Simulation summary

HSE06 ΔSCF on r²SCAN+rVV10 geometries run on bare (110) face of GaAs, C atom (bonded to 3 H and Al, and to Ga of the surface) of intact adsorbed AlMe3, θ = 0.74 nm⁻² (remark: not checked against measurements) finished: C 1s binding energy shift relative to C bonded to 3 H and Al in gas-phase trimethylaluminum = -0.55 eV
HSE06 ΔSCF run on SiO2 on (1-100) 4H-SiC, C atom (bonded to 4 Si at 1.84 to 1.89 Å; 1.9 Å from the defect's centre; 0.3 Å into the 4H-SiC from the interface) at a Si dangling bond (backed by three C) (charge 0; spin moment 1 μB; 0.3 Å into the 4H-SiC from the interface) in a stack (remark: atoms' shifts narrowly missed their lab check; one small model of the interface; the mean of any spin-split line) finished: C 1s core-level shift relative to the mean binding energy inside defect-free 4H-SiC = 0.16 eV
HSE06 ΔSCF on r²SCAN+rVV10 geometries run on silicon (100) surface (2×1) whose dimers each carry one hydrogen atom and one OH group, with all the groups on the same side of the row, C atom (bonded to 3 H and Al) of intact adsorbed AlMeCl2, θ = 0.85 nm⁻² (remark: not checked against measurements; the surface is metastable, as it has a lower form) finished: core-level C 1s binding-energy shift (relative to C bonded to 3 H and Al in gaseous AlMeCl2) = -2.14 eV
PBEsol ΔSCF on r²SCAN+rVV10 geometries run on hydroxylated anatase TiO2(001) at a terminal OH coverage of 4.7 nm⁻², C atom (bonded to 2 H, O and C) of intact adsorbed BuOH, θ = 0.78 nm⁻² (remark: not checked against measurements; the real surface's full reconstruction is left out) finished: core-level C 1s binding-energy shift (relative to C bonded to 2 H, O and C in gaseous BuOH) = -0.09 eV
PBEsol ΔSCF on r²SCAN+rVV10 geometries run on GaN(10-10) fully covered with Ga-NH2 and N-H groups (one NH2 per top Ga, one H per top N), C atom (in C5H7O2, which has no bond to the surface; bonded to 3 H and C; one of 2 alike) of reacted acetylacetone (enol) (split into C5H7O2 (with no bond to the surface) and H (on N)), θ = 1.01 nm⁻² (remark: not checked against measurements; other products may be lower) finished: C 1s binding energy shift referenced to gas-phase 2,4-pentanedione (C bonded to 3 H and C), mean over 2 such atoms = -1.76 eV
HSE06 ΔSCF on r²SCAN+rVV10 geometries run on pristine (-111) facet of m-HfO2, C atom (bonded to 3 H and S) of intact adsorbed MeSH, θ = 0.76 nm⁻² (remark: not checked against measurements; at best metastable, as a reacted form is lower) finished: core-level C 1s binding-energy shift (relative to C bonded to 3 H and S in gaseous MeSH) = -0.60 eV
HSE06 ΔSCF on r²SCAN geometries run on 4H-SiC (P63mc), interstitial Au, 4H polytype, charge -1, on the Si site with 4 C at 1.88 to 1.89 Å, atom: C with 3 Si at 1.81 to 1.82 Å and 1 Au at 2.07 Å, 2.1 Å from the defect (remark: such values missed their lab check) finished: C 1s XPS chemical shift vs. the equivalent site in the defect-free crystal = -1.25 eV, C 1s core-level binding energy shift relative to the average over C sites in the perfect crystal = -1.28 eV
r²SCAN ΔSCF on r²SCAN+rVV10 geometries run on Ru(0001), with a full layer of H in fcc hollows, C atom (in a molecule with no bond to the surface; bonded to H, O and 2 C) of intact adsorbed AlMe2(OiPr), coverage 0.99 per nm² (remark: not checked against measurements; at best metastable, as a reacted form is lower) finished: core-level C 1s binding-energy shift (relative to C bonded to H, O and 2 C in gaseous AlMe2(OiPr), after adding the adsorbate-free surface's work function) = -1.63 eV, initial-state part of the C 1s shift (relative to C bonded to H, O and 2 C in gaseous AlMe2(OiPr), after adding the adsorbate-free surface's work function) = 0.33 eV, final-state (screening) part of the C 1s shift (relative to C bonded to H, O and 2 C in gaseous AlMe2(OiPr), after adding the adsorbate-free surface's work function) = -1.96 eV
RPBE ΔSCF on r²SCAN+rVV10 geometries run on bare (110) face of RuAl, C atom (bonded to 3 H and Pt, and to Ru of the surface) of intact adsorbed Pt(MeCp)Me3, θ = 1.00 nm⁻² (remark: not checked against measurements; partly dissociated, with a bond stretched by over 18%; at best metastable, as a reacted form is lower) finished: C 1s binding energy plus the adsorbate-free surface's work function, minus the 1s binding energy of C bonded to 3 H and Pt in gas-phase Pt(MeCp)Me3 = -0.98 eV
PBEsol ΔSCF on r²SCAN+rVV10 geometries run on bare C54-TiSi2(001), C atom (in C3H9Si; bonded to 3 H and Si, and to Ti of the surface) of reacted SiMe3F (split into C3H9Si (on Si and Ti) and F (on Ti)), coverage 0.64 per nm² (remark: not checked against measurements; the thin slab distorts; the surface is metastable, as it has a lower form; other products may be lower) finished: core-level C 1s binding-energy shift (relative to C bonded to 3 H and Si in gaseous SiMe3F, after adding the adsorbate-free surface's work function) = -1.77 eV
PBEsol ΔSCF on r²SCAN+rVV10 geometries run on hydroxylated hexagonal La2O3(0001), with 10.0 OH per nm², C atom (bonded to O and 2 C) of intact adsorbed acetylacetone (enol), coverage 0.83 per nm² (remark: not checked against measurements; one of several forms of this termination; the surface is metastable, as it has a lower form; at best metastable, as a reacted form is lower; a bond of the surface opens; a little less sure, as it converged slowly) finished: C 1s XPS chemical shift with respect to the C atom of gaseous acetylacetone that is bonded to O and 2 C and lies 1.31, 1.38 and 1.49 Å from its non-hydrogen neighbours = -2.90 eV
PBEsol ΔSCF on r²SCAN+rVV10 geometries run on Co(0001) (clean surface), C atom (bonded to 2 H, N and C; one of 3 alike) of intact adsorbed NEt3, θ = 1.19 nm⁻² (remark: not checked against measurements; the hole is probably overscreened in this small cell) finished: core-level C 1s binding-energy shift (relative to C bonded to 2 H, N and C in gaseous NEt3, after adding the adsorbate-free surface's work function) = -0.16 eV
r²SCAN ΔSCF on r²SCAN+rVV10 geometries run on SiO2(101) (α-cristobalite, single SiOH: 4.9 nm⁻²), C atom (in C4H11GaN2; bonded to 3 H and N; one of 3 alike) of the adsorbed product of the step O-Ga(NMe2)2* + H → O-Ga(NMe2)(NMeCH2)* + H2 (earlier: Ga(NMe2)3 monomer binds at O-H and loses NMe2 as HNMe2), θ = 0.61 nm⁻² (remark: not checked against measurements; the product may have lower forms) finished: core-level C 1s binding-energy shift (relative to C bonded to 3 H and N in gaseous Ga(NMe2)3) = 0.43 eV, initial-state part of the C 1s shift (relative to C bonded to 3 H and N in gaseous Ga(NMe2)3) = 0.97 eV, final-state (screening) part of the C 1s shift (relative to C bonded to 3 H and N in gaseous Ga(NMe2)3) = -0.54 eV
RPBE ΔSCF on r²SCAN+rVV10 geometries run on Ir(111) (clean surface), C atom (bonded to 3 H and N; C-N 1.44 Å) of intact adsorbed Al(NMe2)3, θ = 0.98 nm⁻² (remark: not checked against measurements) finished: core-level C 1s binding-energy shift (relative to C bonded to 3 H and N in gaseous Al(NMe2)3, after adding the adsorbate-free surface's work function) = -0.90 eV
r²SCAN ΔSCF on r²SCAN+rVV10 geometries run on bare β-Si3N4(10-10), C atom (in CH3; bonded to 3 H, and to Si of the surface; one of 2 alike) of reacted AlMe3 (split into CH3Al (on N) and 2 × CH3 (on Si)), coverage 0.76 per nm² (remark: not checked against measurements; other products may be lower) finished: C 1s binding energy shift relative to C bonded to 3 H and Al in gas-phase trimethylaluminum = 0.66 eV, initial-state contribution to ΔEB(C 1s), referenced to the C site with one Al and 3 H neighbors in Al(CH3)3(g) = 1.68 eV, screening contribution to the C 1s CLS relative to gas-phase trimethylaluminum (C bonded to 3 H and Al) = -1.02 eV
r²SCAN ΔSCF on r²SCAN+rVV10 geometries run on Ta(110) (clean surface), C atom (bonded to O and 2 C, and to Ta of the surface; one of 2 alike) of intact adsorbed hexafluoroacetylacetone (enol), θ = 0.81 nm⁻² (remark: not checked against measurements) finished: core-level C 1s binding-energy shift (relative to C bonded to O and 2 C in gaseous Hhfac, a mean over 2 such atoms, after adding the adsorbate-free surface's work function) = -3.63 eV, initial-state part of the C 1s shift (relative to C bonded to O and 2 C in gaseous Hhfac, a mean over 2 such atoms, after adding the adsorbate-free surface's work function) = -0.68 eV, final-state (screening) part of the C 1s shift (relative to C bonded to O and 2 C in gaseous Hhfac, a mean over 2 such atoms, after adding the adsorbate-free surface's work function) = -2.95 eV
PBEsol ΔSCF on r²SCAN+rVV10 geometries run on clean (100) surface of germanium with p(2×2) ordering of buckled dimers, C atom (bonded to 2 H, C and Ga; C-C 1.53 Å, C-Ga 1.98 Å; one of 2 alike) of intact adsorbed GaEt3, θ = 0.78 nm⁻² (remark: not checked against measurements; at best metastable, as a reacted form is lower) finished: ΔBE(C 1s) relative to C bonded to 2 H, C and Ga in gaseous GaEt3 = -1.41 eV
r²SCAN ΔSCF on r²SCAN+rVV10 geometries run on bare TiN(100), C atom (bonded to 2 F, and to N and Ti of the surface) of intact adsorbed CF2, coverage 0.86 per nm² (remark: not checked against measurements) finished: XPS chemical shift of C 1s vs. C bonded to 2 F in CF2(g) (adsorbate-free surface work function added) = -7.38 eV, initial-state C 1s binding energy shift (vs. C bound to 2 F in gaseous CF2, work function of the adsorbate-free surface added) = -2.40 eV, final-state (FS) term of the C 1s CLS (ref. C bound to 2 F in CF2 gas, adsorbate-free surface WF added) = -4.98 eV
r²SCAN ΔSCF on r²SCAN+rVV10 geometries run on am-Al2O3 with a surface OH concentration of 7.2 per nm², C atom (in C12H33HfN4; bonded to 3 H and N; one of 4 alike) of reacted Hf(NEtMe)4 (turned into C12H33HfN4 (with H from the slab, on O)), θ = 0.45 nm⁻² (remark: not checked against measurements; one small patch, and a learned potential made the glass; the surface is metastable, as it has a lower form; other products may be lower) finished: C 1s core-level shift (CLS) vs. C bonded to 3 H and N in gas-phase TEMAH, averaged over 4 such atoms = -0.16 eV, ΔBE_initial(C 1s) vs. C bonded to 3 H and N in gas-phase Hf(NEtMe)4, 4-atom mean = 0.52 eV, screening contribution to the C 1s CLS relative to gas-phase TEMAHf (C bonded to 3 H and N, averaged over 4 such atoms) = -0.68 eV
r²SCAN ΔSCF run on cubic diamond (carbon), vacancy–H complex (V_C–H_i), charge -3, atom: C with 3 C at 1.48 Å, 1.7 Å from the defect (remark: such values missed their lab check; one k-point can split like atoms by about 0.3 eV) finished: EB(C 1s) − EB(C 1s, perfect crystal) = -6.07 eV, C 1s initial-state CLS vs. defect-free bulk = -5.97 eV, final-state relaxation contribution to the C 1s BE shift from the perfect-lattice value = -0.10 eV
PBEsol ΔSCF on r²SCAN+rVV10 geometries run on Mo(110), with half a layer of O in threefold hollows (2×1), C atom (in C8H24N4Ta; bonded to 3 H and N; one of 8 alike) of reacted Ta(NMe2)5 (split into C8H24N4Ta (on Mo and O) and C2H6N (on Mo)), coverage 0.89 per nm² (remark: not checked against measurements; other products may be lower) finished: C 1s XPS chemical shift vs. C bonded to 3 H and N in gas-phase Ta[N(CH3)2]5 (adsorbate-free surface work function added) = -0.10 eV
PBEsol ΔSCF on r²SCAN+rVV10 geometries run on Cu(111) (clean surface), C atom (bonded to H, O and 2 C) of intact adsorbed AlMe2(OiPr), θ = 0.67 nm⁻² (remark: not checked against measurements) finished: core-level C 1s binding-energy shift (relative to C bonded to H, O and 2 C in gaseous AlMe2(OiPr), after adding the adsorbate-free surface's work function) = -0.91 eV
RPBE ΔSCF on r²SCAN+rVV10 geometries run on bare (110) face of NiAl, C atom (bonded to 3 H and C; 3.7 Å above the adsorbate-free surface's top heavy atom) of intact adsorbed iPrOH, θ = 1.08 nm⁻² (remark: not checked against measurements; the hole is probably overscreened in this small cell) finished: core-level C 1s binding-energy shift (relative to C bonded to 3 H and C in gaseous iPrOH, a mean over 2 such atoms, after adding the adsorbate-free surface's work function) = -0.46 eV
HSE06 ΔSCF on r²SCAN+rVV10 geometries run on hydroxylated wz-ZnO(0001) (5.6 μ-OH nm⁻²), C atom (in C2H5O; bonded to 2 H, O and C) of the adsorbed product of the step OH* + EtOH → OEt* + H2O, θ = 0.92 nm⁻² (remark: not checked against measurements; the slab has an unscreened polarization field; the product may have lower forms) finished: C 1s BE shift vs. the C bonded to C, O and 2 H in ethanol vapour = -2.39 eV